DFT results

Within vdW-DF-cx, Au₆In₅Bi (R32) (remark: doubtful: it includes the strain energy of another functional's geometry) is found to have an energy of mixing from AuBi and AuIn in the P63/mmc structure of -0.580 meV/atom.
Within DFT-r2SCAN, Au₂InBi (P6̄m2) (remark: doubtful) is found to have an energy of mixing from AuBi and AuIn in the P63/mmc structure of 10.68 meV/atom.